First-principles data

2H-copper(I) aluminate (P6$_{3}$/mmc), (10$\bar{1}$0) slab, 4.9 Å film by N12-SX -> calculated E$_{g}$ 2.8 eV
CuO$_{6}$Sc$_{3}$ (P$\bar{1}$) by AK13 -> calculated E$_{g}$ 1.1 eV
AgGaS$_{4}$Zn$_{2}$, slab model of the (100) surface, about 11 Å thick ({110} on the underlying tetragonal axes) by DFT-HSE06 -> calculated E$_{g}$ 2.5 eV
PtCu8 (I4/mmm), (001) surface, 7.3 Å film by DFT-HSE06 -> calculated E$_{g}$ 0.0 eV
Sc6HfZr (Pmm2) by DFT (LDA) -> calculated E$_{g}$ 0.0 eV
AgAs$_{2}$Cs$_{4}$Cu (C2/m) by vdW-DF2 -> calculated E$_{g}$ 0.6 eV
Fe7Ir (I4/mmm), (100) surface, 6.0 Å film by DFT-HSE06 -> calculated E$_{g}$ 0.0 eV
In$_{3}$S$_{2}$Se$_{2}$ (C2/m), (110) slab, 14.8 Å film by DFT-PBEsol -> calculated E$_{g}$ 0.3 eV
RbAgHgTe2 (C2/m), (100) surface, 13.7 Å film by DFT-HSE06 -> calculated E$_{g}$ 1.1 eV
CuIrS$_{2}$ (P2$_{1}$/m) by LDA+U -> calculated E$_{g}$ 0.7 eV
C$_{2}$HfSi (Pmc2$_{1}$), (010) slab, 12.4 Å film by DFT-HSE06 -> calculated E$_{g}$ 1.0 eV
Ge$_{6}$Hf$_{2}$Ta (C222), (001) slab, 6.9 Å film by DFT-HSE06 -> calculated E$_{g}$ 0.0 eV